DFT results

HSE06 on r2SCAN+rVV10 geometries run on antipolar orthorhombic (Pbca) HfO2 doped with 18.8 cat.% Ho, charge-compensated by oxygen vacancies on 4.69% of the O sites, relaxed lattice parameters and positions (zero stress), one Hf26Ho6O61 SQS, no configurational averaging (remark: not checked against measurements; the polar phase is strongly distorted; a more distorted form of the stress-free antipolar phase is lower; 4f levels left out) finished: HOMO offset relative to the polar orthorhombic Pca2_1 phase, with levels aligned at the anions = -0.13 eV, ΔEC relative to the polar Pca21 phase (aligned at the anions) = -0.10 eV